According to HSE06@PBE, Hf₃Sn₃N₈ (P6̄) (at 10 gigapascals) has a calculated minimum direct band gap of 2.035 eV.
According to B3LYP, Na₃CuO₃ (P4₂/mnm) (biaxially strained by -0.75% in the (110) plane) has a calculated minimum direct band gap of 3.065 eV.
At the PBE0@PBE level, RbSbF6 (R-3) (+1.2% biaxial strain in the (10-10) plane) shows a calculated minimum direct band gap of 8.256 eV.
According to DFT-PBE, La₅AlO₉ (P3m1) has a calculated minimum direct band gap of 2.627 eV.